Calculated properties

formula	space group	case	functional	remark	result
In-Ga-Zn oxide (amorphous, 5:1:3 metal atomic ratio)	-	O atom (neighbours Zn at 2.04 Å (which has 4 O), Zn at 2.05 Å (4 O), In at 2.11 Å (5 O), In at 2.16 Å (5 O); 2.51 Å from the defect) at an O vacancy holding two H (charge 0; as two H on metals; the missing O was bonded to 3 In and 1 Zn; nearest metals In at 2.0 Å, In at 2.5 Å, Zn at 2.5 Å, In at 2.7 Å and In at 2.8 Å)	r2SCAN	not checked against measurements; a learned potential made the glass; includes a lasting rearrangement of the glass; with the core hole its sign may differ	ΔEB(O 1s, initial state) with respect to the pristine-film O average 0.33 eV; initial-state ΔBE(O 1s) vs. the same atom without the defect 0.56 eV
AlF₃* dissociation to AlF₂* + F* on the RhAl(110) surface exposing both Al and Rh	-	-	harmonic transition-state theory on RPBE//rev-vdW-DF2	-	log₁₀ of the forward rate constant kf (s⁻¹) at 200 °C 6.9; log₁₀ of the forward rate constant kf (s⁻¹) at 300 °C 8.0; log₁₀ of the forward rate constant kf (s⁻¹) at 400 °C 8.8; log10 of the backward rate constant in site⁻¹ s⁻¹ at 300 °C and unit coverages 11.1; log10 of the reactive sticking probability at 300 °C 0.0
the reaction cyclo[C(CHC)CCCHCH]* → CCHCHC(C)CHC* on Ru(0001)	-	-	rev-vdW-DF2	not checked against measurements	reaction energy relative to isolated adsorbed species, without coadsorbate interactions -0.88 eV
the gas-phase ion-pair formation e⁻ + 1,2,4,5-C6H2F4 → C6H2F3⁺ (SMILES Fc1[c]cc(F)c(F)c1) + F⁻ + e⁻	-	parent molecule: 1,2,4,5-tetrafluorobenzene	ωB97M-V//ωB97X-D3(BJ)	not checked against measurements	0 K thermochemical threshold energy 11.23 eV
amorphous In-Zn-O with In:Zn = 5:1	-	O atom (bonded to 2 In and 2 Zn at 1.95 to 2.16 Å), defect-free quenched configuration #2	HSE06 on r2SCAN geometries	such values missed their lab check; a learned potential made the glass	C_Q (e²qQ/h) of ¹⁷O -3.72 MHz
m-ZrO₂	-	H–H defect pair (Hᵢ–Hᵢ), charge -1, spin 1/2, about C1 symmetry, nucleus: Zr with 7 O at 2.04 to 2.31 Å, 4.01 Å from the atom with the most spin	PBEsol on HSE06 geometries	hardly checked against measurements for such a metal; this charge is never the stable one; much of the isotropic part may be the PAW potential's error; the isotropic part is numerically unsure by about 3 MHz; the orbital term is left out, and may be large; the isotropic part lacks core polarization	⁹¹Zr Fermi contact term A_iso 5.13 MHz
gaseous SiCl2(NEtMe)⁻	-	singlet, anion of: dichloro(ethylmethylamido)silicon	ωB97X-D3(BJ)	-	vibrational zero-point energy 3.094 eV
alpha-quartz SiO2	P3221	Pt on Si's site, net spin 1 μB at charge +1 and 2 μB at charge 0	HSE06	the spin is unsure; a lower electronic state was found; such energies were too low in their lab check	vertical luminescence energy for conduction-band electron capture, initial defect charge +1 5.02 eV; E_opt (vertical), electron photoionization to the conduction band from charge 0 7.48 eV; photon energy of vertical emission on hole capture at charge 0, if radiative 0.35 eV; vertical hole photoionization energy of the defect in charge state +1 2.80 eV
wurtzite GaN co-doped with Mg (6.25% of cation sites) and Mo (2.08% of cation sites)	-	cell and ions relaxed to zero stress, single Ga₄₄Mg₃MoN₄₈ SQS cell	r2SCAN+rVV10	not checked against measurements	lattice parameter a 3.194 Å; cell length c 5.184 Å
Au5 cluster adsorbed on clean GaAs(110)	-	adsorption only, no surface reaction	rev-vdW-DF2	the same calculation in r2SCAN+rVV10 missed its lab check; may include a change of the surface itself; a larger cell may hold a lower, longer shape; the flat form isn't level	energy of the heaped or upright form less the flat-lying form 0.35 eV
In-Ga-Zn oxide (amorphous, 1:2:1 metal atomic ratio)	-	O atom (bonded to 2 Ga and 1 Zn at 1.87 to 1.91 Å), defect-free quenched configuration #2	r2SCAN	such values missed their lab check; a learned potential made the glass	C_Q (e²qQ/h) of ¹⁷O 5.30 MHz; ηQ 0.72
Si(100)-(2×1) with H-Si-Si-H surface dimers (one H per dimer atom)	-	reaction Mo(MeCp)(CO)2(NO) → Mo(MeCp)(CO)(NO)* + CO (Mo(MeCp)(CO)2(NO) = dicarbonyl(methylcyclopentadienyl)(nitrosyl)molybdenum), 10 Pa gas pressure, 1.18 nm² cell	transition-state theory on r2SCAN+rVV10	this method missed its lab check on sticking probabilities	common logarithm of the net per-site reaction rate in s⁻¹ at 150 °C, competition from other reactions ignored -12.7; common logarithm of the net per-site reaction rate in s⁻¹ at 250 °C, competition from other reactions ignored -10.5; common logarithm of the net per-site reaction rate in s⁻¹ at 350 °C, competition from other reactions ignored -9.0; common logarithm of the net per-site reaction rate in s⁻¹ at 450 °C, competition from other reactions ignored -7.9
C₂H₅ on the mixed silicon/titanium-terminated Ti₅Si₃ (0001) surface	-	-	RPBE//rev-vdW-DF2	the same calculation in rev-vdW-DF2 missed its lab check; its magnetic state may differ from rev-vdW-DF2's; the program warned about an electronic state	formation energy ΔEf with respect to gaseous CH₄ and H₂ 0.78 eV
gaseous C2F5CH2OH	-	name: 2,2,3,3,3-pentafluoro-1-propanol	ωB97M-V without VV10//ωB97X-D3(BJ)	-	net dipole moment 1.85 D; average static electronic dipole polarizability 7.09 Å3
Langmuir–Hinshelwood step Al(CH₃)₃Cl* + MoCl₃* → Al(CH₃)₂Cl* + Mo(CH₃)Cl₃* on Mo(110)	-	-	r2SCAN+rVV10//rev-vdW-DF2	this method puts whole depositions too far uphill; a pose with a barely broken bond is lower; a bond is so stretched that an adsorbate may be little more than its pieces	reaction energy relative to isolated adsorbed species, without coadsorbate interactions -1.63 eV
polar orthorhombic (Pca21) Hf0.5Zr0.5O2 with Ce on 6.25% of the cation sites	-	(001) film at -1% biaxial strain, one quasi-random Hf15Zr15Ce2O64 cell	HSE06 on r2SCAN+rVV10 geometries	not checked against measurements	calculated energy band gap (counting any defect levels) 4.07 eV
thermal ALD of NiSi₂ on Si-terminated NiSi₂(111) using Ni(CH₂CHCH₂)₂ and then SiH₃Cl	-	doses: 10 Pa for 2 s then 100 Pa for 10 s, with 5 s purges	a mean-field microkinetic model on r2SCAN+rVV10//rev-vdW-DF2 (worse than guessing on published processes)	this model missed its lab check; growth from the precursor alone may be false; the model has no sink for the precursor's carbon, so any that stays limits growth; saturation is unsure, as dense layers rebuild the surface; no growth of NiSi2, with solid C favoured; that may be false, as this functional puts deposition too far uphill; not yet steady	net growth per cycle (GPC) of Ni at 200 °C 0.041 atoms/nm²; net growth per cycle (GPC) of Si at 200 °C 0.00 atoms/nm²
pair of neutral Nb and Ru atoms in vacuum	-	most stable electronic state found within the spin-unrestricted approach	scalar-relativistic ωB97M-V	unlike r2SCAN's	net number of unpaired spins at a separation of 0.45 Å 1; net number of unpaired spins at a separation of 0.5 Å 1
fragmentation of surface-bound Mo(HCl)(NH)Cl into surface-bound Mo(NH)Cl and HCl on the (001) face of beta-Mo₂N terminated by molybdenum and nitrogen	-	-	rev-vdW-DF2	this method missed its lab check; only an estimate, as no saddle converged	forward barrier Ea,fwd, referenced to the adsorbed reactant 0.00 eV
wurtzite AlN co-doped with Zn (8.33% of cation sites) and Si (8.33% of cation sites)	-	(0001) layer biaxially strained by 0%, one Al₄₀Zn₄Si₄N₄₈ quasirandom cell, no configurational averaging	HSE06 on r2SCAN+rVV10 geometries	this method missed its lab check	calculated energy band gap (counting any defect levels) 4.69 eV
gas-phase dissociation GeMe3(NHMe) → GeMe3 + NHMe	-	-	B2GP-PLYP-D3(BJ)//ωB97X-D3(BJ)	not checked against measurements	D_0 3.51 eV
otherwise H-covered Ge(001)-2×1, with its top layer of Si	-	band of the bend of SiH bonded to two Ge (the higher in wavenumber of 2 such; one mode per cell) at the reacting site after the step Cl* + H* → HCl(g) (with both atoms from the first of two neighbouring top atoms that aren't dimerised (SiH-Cl and SiH-H); each site atom also has an outer H), simulation cell of 2.6 nm²	r2SCAN+rVV10	the product may have lower forms	harmonic vibrational frequency 642 cm^-1; ω_harm (D in place of H) 484 cm^-1
[In(C₃H₄N₂)₂(H₂O)₄]3+ (solvent: water)	-	octahedral, singlet, ligand bound by 2 ring N, protonated at ring N ×2; ligand, in any protonation state: imidazole	B3LYP-D4/C-PCM with no outer waters	-	highest vibrational wavenumber in the harmonic approximation 3803 cm^-1
oxygen vacancy in amorphous In–Ga–Zn–O (In:Ga:Zn = 3:1:1)	-	number of atoms: 168, sample index: 5	HSE06 (relaxed in HSE06) + transition-state theory with r2SCAN prefactors	a learned potential made the glass; not checked against measurements; corrected for the glass's own relaxation	activation energy for defect diffusion (charge +2, 100–400 °C) 0.83 eV; lg(D0 / cm² s⁻¹), charge state +2, Arrhenius fit over 100–400 °C -2.6
gaseous NbBr⁺	-	quartet, cation of: niobium monobromide	ωB97X-D3(BJ)	-	Nb Hirshfeld charge 0.96 e; Br Hirshfeld charge 0.04 e; integrated spin density on the Nb atom (Hirshfeld partitioning) 2.98; integrated spin density on the Br atom (Hirshfeld partitioning) 0.02
amorphous In-Zn oxide (In:Zn = 1:2)	-	O atom (bonded to 2 In and 1 Zn at 1.97 to 2.16 Å), defect-free, quenched sample 1	r2SCAN with semicore states	such values missed their lab check; a learned potential made the glass	C_Q (e²qQ/h) of ¹⁷O 2.63 MHz
In-Ga-Zn oxide (amorphous, 1:3:6 metal atomic ratio)	-	O atom (of those within 4 Å) whose 1s level changes most at an O vacancy (charge +2)	LAK ΔSCF on r2SCAN geometries	not checked against measurements; a learned potential made the glass; without the cell's charged background, about 0.2 eV higher per unit of positive charge; some sites aren't minima in HSE06; some sites include a lasting rearrangement of the glass	O 1s BE shift vs. the defect-free film's O mean (average of 17 sites) 0.16 eV; lowest of 17 site-resolved oxygen 1s binding-energy shifts, with the oxygen mean in the defect-free film taken as zero -0.89 eV; O 1s BE shift vs. the defect-free film's O mean (highest of 17 sites) 0.87 eV; average O 1s binding energy of the 3 sites bonded to 2 Ga and 1 Zn minus the average for O in the defect-free film 0.26 eV; mean O 1s binding energy of the 3 sites bound to 1 In, 1 Ga and 1 Zn minus that of all O atoms in the defect-free film 0.06 eV; mean O 1s binding energy of the 4 sites bound to 1 In, 1 Ga and 2 Zn minus that of all O atoms in the defect-free film 0.41 eV
single-atom S adsorbate on free-standing puckered SnS monolayer	-	-	r2SCAN+rVV10	one charge is never the lowest in HSE06 (negative U); such values missed their lab check	double acceptor level (1-/2-) above Ev 1.54 eV; double acceptor level (1-/2-) below Ec 0.33 eV; ε(-1/-2) vs. vacuum -3.42 eV
β-Si₃N₄	-	P–O defect pair (P_Si–O_N), charge +1, spin 1/2, on the N site with 3 Si at a mean 1.73 Å, about Cs symmetry, nucleus: Si with 4 N at 1.71 to 1.79 Å, 2.76 Å from the atom with the most spin, mean of 2 alike	HSE06	this charge is never the stable one; the isotropic part lacks core polarization	²⁹Si HFC Axx (principal value of smallest magnitude) -3.61 MHz; ²⁹Si principal hyperfine coupling constant (intermediate in magnitude) -3.89 MHz; largest-magnitude principal value of the ²⁹Si hyperfine tensor -7.74 MHz
one Se atom on defective freestanding ML h-BN (single V_N)	-	the relaxed defect's two sides differ, and one is called the upper	HSE06-D3(BJ) on r2SCAN+rVV10 geometries	barely checked against measurements	binding energy Eb at the lowest-energy site (with respect to the isolated atom, positive for binding) 5.03 eV; energy relative to an adatom on the pristine sheet (at its deepest site) -4.55 eV
NiI₂* on Ni(111)	-	-	optB88-vdW//rev-vdW-DF2	the same calculation in rev-vdW-DF2 missed its lab check on binding energies	Gibbs free energy change on adsorption (harmonic) at 200 °C and 10 Pa -2.68 eV; Gibbs free energy change on adsorption (harmonic) at 300 °C and 10 Pa -2.41 eV; Gibbs free energy change on adsorption (harmonic) at 400 °C and 10 Pa -2.14 eV
yttrium-doped HfO₂ in the polar Pca2_1 phase, Y on 6.25% of cation sites with compensating V_O on 1.56% of O sites	-	(111)-oriented film, ε = -3% (biaxial), one Hf₃₀Y₂O₆₃ special quasirandom structure, monodomain, x1 along the long cell axis, x3 along P referenced to fluorite	r2SCAN+rVV10	-	frozen-ion piezoelectric stress coefficient e33 0.59 C/m2; internal-strain part of the piezoelectric stress constant e33 -2.58 C/m2; clamped-ion component C33 of the elastic tensor 483 GPa